DFT (r2SCAN) run on Ag5Pt7 [Pmm2, No. 25] finished: density of states within about 0.4 eV of the Fermi level = 0.691 states/eV per atom
HSE12s run on AlCo2Zr2 [Immm, No. 71], (100) facet, 6.0 Å film finished: work function = 4.29 eV
r2SCAN+D3(BJ) run on NiNbTe5 [Cmcm, No. 63], free-standing 2D crystal, 2 layers finished: work function = 4.86 eV
DFT (r2SCAN) run on GaEuGe [P63/mmc, No. 194] finished: density of states within about 0.4 eV of the Fermi level = 1.700 states/eV per atom, spin polarisation near the Fermi level = 85.11 %, largest spin moment on one atom = 6.877 μB
HSE03 run on IrMnTi4 [P4/mmm, No. 123] finished: theoretical band gap = 0.00 eV
hybrid DFT (HSE06) run on ordered Cd0.5Zn0.5Te [P3m1, No. 156] finished: volume = 32.1 Å³ per atom
HSEsol run on Al3Cu4W [P4/mmm, No. 123], (110) facet, 3.9 Å film (remark: doubtful: it includes the strain energy of another functional's geometry) finished: surface energy = 1.48 J/m²
DFT (r2SCAN) run on In2PdSc [Cmcm, No. 63], (001) facet, 10.9 Å film finished: surface energy = 1.33 J/m²
HISS run on NiP2 [Pnnm], Co substituting for Ni, 1 in 8 finished: density of states within about 0.4 eV of the Fermi level = 0.093 states/eV per atom
r2SCAN+SOC run on SnErGe [Cmcm, No. 63] finished: theoretical band gap = 0.00 eV
rVV10 run on ScTe3 [Cmcm] finished: density of states within about 0.2 eV of the Fermi level = 0.325 states/eV per atom
DFT (PBEsol) run on Cu13Pd3 [Amm2, No. 38], neutral palladium-on-copper antisite defect (site 3 of 7), 32-atom cell, Pd-rich finished: formation energy = -0.13 eV